{"compound": "HfSi2", "space_group": "Cmcm", "system": "0.2 at.% excess Hf", "method": "PBEsol + dilute-defect thermodynamics", "remark": "the same calculation in r2SCAN missed its lab check on diffusion in compounds; a lower path may exist", "effective activation energy for diffusion via Hf vacancies along the b axis at 300 °C (formation + migration) [eV]": 8.97, "sum of effective formation and migration energies for Hf interstitial diffusion along b at 300 °C [eV]": 8.71}